Computed values

At the ωB97X-D3(BJ) level, gaseous MoCp(OMe)⁻ (doublet, anion of: (cyclopentadienyl)(methoxo)molybdenum) shows a distance from the Mo centre to the nearest ligand C atom of 2.177 Å, a longest centre–ligand distance r_max(Mo–C) of 2.346 Å, a Mo–O interatomic distance of 1.898 Å and a Cp–Mo–O bond angle of 174 °.
According to rev-vdW-DF2, CH3C(a) → CH3(a) + C(a), CoAl(110), Al/Co termination (remark: not checked against measurements) has a ΔE of reaction with adsorbates at infinite separation of 0.63 eV.
At the HSE06-D3//r2SCAN+rVV10 level, CO2 adsorbed on the α-cristobalite SiO2 (101) surface (4.9 single silanols nm⁻²) (not dissociated, surface concentration 0.61E14 cm-2) (remark: the same calculation in r2SCAN+rVV10 missed its lab check) shows an adsorption energy (negative if bound) of -0.30 eV.
At the HSE06 hybrid DFT level, the H–F complex (H_{i}–F_{O}) in monoclinic HfO2 (P21/c) (charge -1, spin 1/2, on the O site with 3 Hf at a mean 2.08 Å, about C1 symmetry, nucleus: F with 1 H at 2.14 Å and 3 Hf at 2.18 to 2.27 Å, part of the defect, 2.19 Å from the atom with the most spin) (remark: this charge is never the stable one) shows a Voronoi spin population of the atom of 0.007 electrons and a site-projected net spin of p character (PAW sphere) of 0.001 electrons.
According to LAK ΔSCF on r2SCAN geometries, an In atom (neighbours O at 2.10, 2.15, 2.19, 2.30, 2.36 and 2.38 Å; nearest metal Zn at 3.07 Å; 2.57 Å from the defect) at interstitial H (charge +1; as a hydroxyl; nearest metals Zn at 2.5 Å, In at 2.6 Å, In at 2.7 Å, In at 3.1 Å and Ga at 3.2 Å) in amorphous indium gallium zinc oxide with an atomic ratio of In:Ga:Zn = 5:1:6 (remark: not checked against measurements; a learned potential made the glass; without the cell's charged background, about 0.2 eV higher per unit of positive charge) has an In 3d chemical shift in binding energy, referenced to the average of all In sites in the defect-free film of 0.43 eV.
At the DFT (PBEsol) level, (Ga, P) co-doped monoclinic HfO2 (P21/c) with 9.38% Ga and 9.38% P on the cation sites (0 GPa, Hf26Ga3P3O64 quasirandom supercell, single configuration) (remark: not checked against measurements) shows an average high-frequency dielectric constant ε∞ of 4.68.
According to ωB97M-V/SMD//B3LYP-D4, the second intermediate in the aqueous cleavage of the Si-N bond of Si(NH2)3-N(CH3)SiH3 (a cluster model of SiCN) by acid hydrolysis with H3O⁺ (3 further explicit waters, etchant at 1 mol/L, associative path; at this point: adduct) has a Wiberg bond index (WBI) for the Si-N bond to the departing group of 0.69, an intrinsic atomic orbital (IAO) charge on the Si center of 1.71 e, a charge of the departing N atom in the intrinsic atomic orbital basis of -1.02 e and a Si-O Wiberg bond order (new bond) of 0.51.
According to r2SCAN meta-GGA, the 11 O atoms (those within 4 Å of the defect) at an O vacancy holding two H (charge 0; as two H on metals; the missing O was bonded to 1 Ga and 2 Zn; nearest metals Ga at 1.8 Å, Zn at 2.0 Å, Zn at 2.8 Å, In at 2.9 Å and Ga at 3.7 Å) in low-density a-InGaZnO4 model with ρ = 4.75 g·cm⁻³ (remark: not checked against measurements; a learned potential made the glass) has an average initial-state O 1s BE shift vs. the same atoms in the defect-free cell of -0.13 eV.
According to PBEsol on r2SCAN geometries, a single interstitial Ag atom in a-Na2Si2O5 (lowest-energy site per supercell, averaged over supercells) (remark: not checked against measurements; a learned potential made the glass; inside a band) has a trap level Et − Ev (2+/+) of -0.36 eV.
At the B2GP-PLYP-D3(BJ)//ωB97X-D3(BJ) level, gaseous AlEtCl (name: chloro(ethyl)aluminium) (remark: not checked against measurements) shows a first vertical ionization energy of 7.60 eV, a vertical electron affinity (VEA) of 1.04 eV, an electron affinity E(optimized neutral) − E(optimized anion) of 1.46 eV and a vertical photodetachment energy of the anion of 1.79 eV.
According to HSE06 ΔSCF on r2SCAN geometries, N-site S in AlN (charge +1, atom: Al with 3 N at 1.85 Å and 1 S at 2.26 Å, 2.3 Å from the defect) (remark: such values missed their lab check, which had only other elements) has an EB(Al 2p) − EB(Al 2p, perfect crystal) of 0.73 eV.
According to ωB97M-V//ωB97X-D3(BJ), the gas-phase dissociation Si(allyl)Cl3⁺ → SiCl3 + allyl⁺ (remark: not checked against measurements) has a dissociation energy D_0 of 2.20 eV.
At the transition-state theory on r2SCAN+rVV10 level, the reaction W(CO)6 → W(CO)5* + CO at a full inhibitor layer of aniline (bound by aniline + OH* → C6H6N* + H2O; 4.5 per nm²), less one molecule per cell, on a-Al2O3 slab with 7.2 surface OH per nm² (1.11 nm² supercell, gas pressure 10 Pa) (remark: not checked against measurements; from a constrained structure, not a true saddle; one patch of a glass that a learned potential made; the slab has a lower form; with estimated vibrations) shows a base-10 logarithm of the Arrhenius A factor for reaction from the adsorbed precursor state in s⁻¹ at 250 °C of 12.1 and a decadic logarithm of the rate coefficient in s⁻¹ for reaction out of the adsorbed state at 250 °C of -14.0.
According to r2SCAN+rVV10, a shorted capacitor of tetragonal (P4mm) PbTiO3 (001) between Pt(001) electrodes (17 cation planes thick, ending in PbO, fcc Pt strained to fit the film, abrupt single-domain model, with La in place of all the outermost cations at its top interface, polarized toward the top interface, planes counted from the interface that the polarization points away from) (remark: not checked against measurements) has a DOS(EF) of cation plane 7 of 1.1e-05 per eV per cation, a DOS(EF) of cation plane 8 of 2e-05 per eV per cation, a DOS(EF) of cation plane 9 of 1.6e-05 per eV per cation, a DOS(EF) of cation plane 10 of 4.6e-05 per eV per cation, a DOS(EF) of cation plane 11 of 0.00014 per eV per cation and a DOS(EF) of cation plane 12 of 0.0062 per eV per cation.
At the BEEF-vdW on rev-vdW-DF2 geometries level, an ordered monolayer of the alcohol C18H38O (R-OH → RO* + H*, R = octadecyl, H* on a surface anion) on bare Cu2O(111) (4.84 molecules per nm², 3 per cell) (remark: not checked against measurements; a non-stoichiometric surface may be more stable; not every molecule is bonded to the surface; protons moved, so the layer isn't quite the equation's product; includes a rearrangement of the surface) shows a monolayer formation energy per molecule from the uncoated substrate and the vapor (negative values favorable) of -1.96 eV.
According to r2SCAN-D4//ωB97X-D3(BJ), gaseous Mo(CO)6 (name: hexacarbonylmolybdenum) (remark: not checked against measurements) has an electron affinity E(optimized neutral) − E(optimized anion) of 0.82 eV and a vertical photodetachment energy of the anion of 1.65 eV.
According to r2SCAN meta-GGA, P42/nmc tetragonal Hf0.5Zr0.5O2, Mn on 9.38% of cation sites, compensating O vacancies on 4.69% of O sites (0 GPa, Zr15Hf14Mn3O61 quasirandom supercell, single configuration) (remark: not checked against measurements; the tetragonal cell is distorted, and is tetragonal only on average; an electronic state is unsure) has a shortest cell edge in the pseudocubic setting of 5.109 Å, a bpc (apc ≤ bpc ≤ cpc) of 5.116 Å and a largest of the three pseudocubic cell lengths of 5.118 Å.
According to r2SCAN+rVV10//rev-vdW-DF2, SiBr* on Si-terminated HfSi(210) (cell axes b < c < a) (remark: the same calculation in rev-vdW-DF2 missed its lab check; some starts fell apart, so it may be short-lived) has a formation energy taking SiH4(g), HBr(g) and H2(g) as reference states of -1.36 eV.
According to RPBE//rev-vdW-DF2, the splitting of adsorbed SiBr2CH3 into adsorbed SiBrCH3 and one bromine adatom on the silicon-terminated (210) face of TiSi (axis lengths b < c < a) has an energy barrier for the surface reaction from the adsorbed initial state of 0.08 eV.
At the PBEsol on HSE06 geometries level, the model's only O atom bonded to two Al and two Ga in the amorphous Al2O3 in a stack of amorphous Al2O3 on β-Ga2O3(-201) (remark: atoms' shifts narrowly missed their lab check; one small model of the interface; the glass has partly ordered; includes this model's interface dipole) shows an initial-state O 1s binding-energy shift (relative to the mean line inside the β-Ga2O3) of -0.07 eV.
At the HSE06-D3(BJ)//r2SCAN+rVV10 level, the reaction HfCl3* → HfCl2* + Cl* (further dissociation; following HfCl4 → HfCl3* + Cl*; the grafted Hf is bonded to three N of the surface) on bare β-Si3N4(0001) (A = 1.50 nm² per surface cell) (remark: not checked against measurements) shows a barrier height of 0.54 eV and an activation energy of the reverse reaction of 0.20 eV.
According to r2SCAN+rVV10, MoO2Cl2 adsorbed on a full inhibitor layer of pyrrole (bound by pyrrole → C4H4N* + ½ H2; 4.6 per nm²) on clean molybdenum (110) surface (A = 1.54 nm² per cell) (remark: not checked against measurements; the adsorbed precursor is ionized, so this holds only at about one per cell) has an E_ads of the molecule (negative = bound) of -0.81 eV.
At the r2SCAN-D4/SMD//B3LYP-D4 with 12 explicit outer waters level, the reaction [Au(NH3)(H2O)3]³⁺ + NH3 ⇌ [Au(NH3)2(H2O)2]³⁺ + H2O in aqueous solution (remark: the same calculation in ωB97M-V/SMD missed its lab check; the method's mean absolute error on like measurements is 1.9 log units; a structure keeps a stray imaginary mode) shows a decadic logarithm of the complexation constant at 25 °C of 10.1.
According to ωB97M-V//ωB97X-D3(BJ), the gas-phase ion-pair formation e⁻ + SnCl3(OPh) → SnCl2(OPh)⁺ (rearranged) + Cl⁻ + e⁻ (remark: not checked against measurements) has a thermodynamic energy threshold E_thr at 0 K of 7.24 eV.